Simulation summary

Within HSE06 (partly with r²SCAN force constants) + T-matrix and Boltzmann transport, As on C's site in 3C-SiC in F-43m (charge +1, no free-carrier scattering) (remark: the same calculation in r2SCAN missed its lab check on dopants that give free carriers; the defect's scattering is probably a little low; may not be converged in the phonon mesh) is found to have a lattice thermal conductivity (LTC) with 1 × 10^17 defects/cm^3 at room temperature of 538 W/m·K, a κ_lat(300 K) at a defect concentration of 1×10¹⁸ cm⁻³ of 514 W/m·K, a phonon thermal conductivity at room temperature and a defect density of 1 × 10¹⁹ cm⁻³ of 412 W/m·K and a lattice contribution to the thermal conductivity at room temperature with 1 × 10²⁰ defects per cm³ of 228 W/m·K.